First-principles data

Formula; Space group; Theory; Result
orthorhombic ScHf3N4; #65; r²SCAN; "maximum zone-center phonon frequency without the nonanalytic correction 544 cm^-1; min. optical phonon freq. 120 cm^-1; frequency of Sc vibrating in phase with its periodic images 268 cm^-1"
cubic K3VO4; #198; r²SCAN; maximum zone-center phonon frequency without the nonanalytic correction 877 cm^-1
hexagonal BaAu3Zn2; #191; r²SCAN; "maximum zone-center phonon frequency without the nonanalytic correction 185 cm^-1; min. optical phonon freq. 42 cm^-1; frequency of Ba vibrating in phase with its periodic images 77.6 cm^-1"
tetragonal Ca2Cu3Si5; #115; r²SCAN; "maximum zone-center phonon frequency without the nonanalytic correction 425 cm^-1; min. optical phonon freq. -78 cm^-1"
monoclinic LiErO2; #14; r²SCAN; "maximum zone-center phonon frequency without the nonanalytic correction 658 cm^-1; dS/dΩ of the strongest Raman line within 120–400 cm⁻¹ 8.2 10⁻⁹ per cm and steradian; Raman area ratio A_peak/A_total (strongest peak within 120–400 cm⁻¹ over full spectrum) 7 %; differential Raman cross-section per unit volume summed over all non-LO lines between 120 and 400 cm⁻¹ 38.2 10⁻⁹ per cm and steradian"
orthorhombic Y3Au4Ga7; #71; r²SCAN; "maximum zone-center phonon frequency without the nonanalytic correction 213 cm^-1; min. optical phonon freq. 39 cm^-1; frequency of Y vibrating in phase with its periodic images 119.2 cm^-1"